Calculated properties

PBE0-D3(BJ) on r2SCAN+rVV10 geometries run on B- and P-doped silica glass with B:P:Si = 3:2:14 (simulated as Si28B6P4O75), one HF molecule, one amorphous cell, at its Si6B1O7 ring bottleneck, nearest atom 1.99 Å from the center in the gas-free matrix, minimum penetrant–matrix distance H–O 1.60 Å (remark: not checked against measurements; the glass is a bond-switching model; for the intact gas, which may also react with the glass) finished: Ea for permeation (highest transition state on the easiest route through the glass vs. the free gas) = 0.40 eV, migration energy Em (deepest site to the peak of the lowest-barrier path across the glass) = 0.79 eV
PBE0-D3(BJ) on r2SCAN+rVV10 geometries run on Si36O75H6 model of amorphous SiO2 with a 1:6 OH-to-Si ratio, one CO2 molecule, at the bottleneck of one simulation cell, within a ring of 9 Si and 9 O, centered 1.22 Å from the nearest atom of the unperturbed glass, shortest contact C···O 2.44 Å (remark: not checked against measurements; the glass is a bond-switching model; a lower path may be missing) finished: Ea for permeation (highest transition state on the easiest route through the glass vs. the free gas) = 1.32 eV, migration energy Em (deepest site to the peak of the lowest-barrier path across the glass) = 1.73 eV
r2SCAN on r2SCAN+rVV10 geometries run on normal-density SiO2 continuous random network generated by bond switching, one CO molecule, at the bottleneck of one simulation cell, within a ring of 7 Si and 7 O, centered 2.18 Å from the nearest atom of the unperturbed glass, shortest contact C···O 2.46 Å (remark: not checked against measurements; the glass is a bond-switching model) finished: Ea for permeation (highest transition state on the easiest route through the glass vs. the free gas) = 1.20 eV, migration energy Em (deepest site to the peak of the lowest-barrier path across the glass) = 1.31 eV
r2SCAN on r2SCAN+rVV10 geometries run on amorphous SiOCN containing 11 atomic percent hydrogen (modeled as Si40O40N18C10H14), one Ne atom, site: bottleneck of one cell, ring atoms: 8 Si, 1 C, 2 N, 5 O, center to nearest atom of undisturbed glass: 2.13 Å, closest contact: Ne–H 2.23 Å (remark: not checked against measurements; the glass is a bond-switching model) finished: Ea for permeation (highest transition state on the easiest route through the glass vs. the free gas) = 0.10 eV, migration energy Em (deepest site to the peak of the lowest-barrier path across the glass) = 0.16 eV
r2SCAN+rVV10 run on non-crystalline Si4O5N2, one NO molecule, at one cell's bottleneck, in a ring of 7 Si, 4 N and 3 O atoms, centred 1.99 Å from the nearest atom of the undisturbed glass, closest contact N to N 2.38 Å (remark: not checked against measurements; a learned potential made the glass; the search can miss sites where the gas takes an electron or reacts) finished: Ea for permeation (highest transition state on the easiest route through the glass vs. the free gas) = 0.92 eV, migration energy Em (deepest site to the peak of the lowest-barrier path across the glass) = 1.30 eV, zero-point energy correction to the permeation barrier = 0.06 eV
r2SCAN+rVV10 run on porous low-k organosilicate glass (SiCOH) with two methyl groups per three Si atoms (simulated as Si27C18O45H54), one Ar atom (remark: not checked against measurements; the glass is a bond-switching model; in some cells the top is approximate, as no saddle converged) finished: median Ea for permeation (highest transition state on the easiest route through the glass vs. the free gas, n = 5 cells) = -0.10 eV, zero-point-corrected permeation barrier (maximum along the most favorable pathway through the glass, referenced to the isolated gas-phase species, median of 5 simulation cells) = -0.10 eV, diffusion energy barrier ΔE_diff (top of the easiest pathway through the glass, with the lowest-energy site as zero), median value for 5 cells = 0.08 eV, zero-point-corrected migration barrier (maximum along the most favorable pathway through the glass, referenced to the deepest site, median of 5 simulation cells) = 0.08 eV
r2SCAN+rVV10 run on amorphous SiCN:H dielectric whose H atomic fraction is 21% (represented by Si46N32C26H28), one CH4 molecule, in the bottleneck ring (7 Si, 2 C, 5 N) of one supercell, centered 0.42 Å from the nearest atom of the undistorted network, nearest contact 1.86 Å (H–Si) (remark: not checked against measurements; the glass is a bond-switching model; bonds of the glass change; for the intact gas, which may also react with the glass) finished: Ea for permeation (highest transition state on the easiest route through the glass vs. the free gas) = 6.72 eV, migration energy Em (deepest site to the peak of the lowest-barrier path across the glass) = 6.84 eV, zero-point energy correction to the permeation barrier = 0.19 eV
rev-vdW-DF2 on r2SCAN+rVV10 geometries run on F-doped silicon oxide (SiOF) with 7 at.% F (amorphous Si36F8O68 model), one Ne atom, at the bottleneck of one simulation cell, within a ring of 7 Si and 7 O, centered 2.04 Å from the nearest atom of the unperturbed glass, shortest contact Ne···O 2.49 Å (remark: not checked against measurements; the glass is a bond-switching model) finished: Ea for permeation (highest transition state on the easiest route through the glass vs. the free gas) = 0.30 eV, migration energy Em (deepest site to the peak of the lowest-barrier path across the glass) = 0.39 eV
rev-vdW-DF2 on r2SCAN+rVV10 geometries run on a-C:H with a hydrogen content of 36 at.% (simulation cell C96H54), one triplet O2 molecule, one simulation cell's bottleneck, ring of 26 C atoms, centered 1.43 Å from the closest atom of the pristine glass, closest contact O···H = 1.70 Å (remark: not checked against measurements; the glass is a bond-switching model; the search can miss sites where the gas takes an electron or reacts) finished: Ea for permeation (highest transition state on the easiest route through the glass vs. the free gas) = 1.68 eV
PBE0-D3(BJ) on r2SCAN+rVV10 geometries run on a-SiN:H with 20 at.% H (Si44N62H26 model), one CO molecule, at one supercell's bottleneck, with a closest C–H contact of 2.24 Å and its centre 1.66 Å from the nearest atom of the empty host (remark: not checked against measurements; the glass is a bond-switching model; bonds of the glass change; for the intact gas, which may also react with the glass; the gas reacts beyond the saddle) finished: Ea for permeation (highest transition state on the easiest route through the glass vs. the free gas) = 2.55 eV, migration energy Em (deepest site to the peak of the lowest-barrier path across the glass) = 2.31 eV
r2SCAN on r2SCAN+rVV10 geometries run on amorphous HfSiO4, one He atom, at one cell's bottleneck, in a ring of 3 Hf, 4 Si and 7 O atoms, centred 1.92 Å from the nearest atom of the undisturbed glass, closest contact He to O 2.16 Å (remark: not checked against measurements; a learned potential made the glass) finished: Ea for permeation (highest transition state on the easiest route through the glass vs. the free gas) = 0.76 eV, migration energy Em (deepest site to the peak of the lowest-barrier path across the glass) = 0.77 eV
r2SCAN on r2SCAN+rVV10 geometries run on amorphous sp² network of BN, one Ar atom, diffusion bottleneck in one simulation cell, ring of 6 B + 6 N, center 1.79 Å from the nearest unperturbed host atom, closest contact d(Ar–B) = 2.42 Å (remark: not checked against measurements; the glass is a bond-switching model) finished: Ea for permeation (highest transition state on the easiest route through the glass vs. the free gas) = 4.67 eV, migration energy Em (deepest site to the peak of the lowest-barrier path across the glass) = 4.78 eV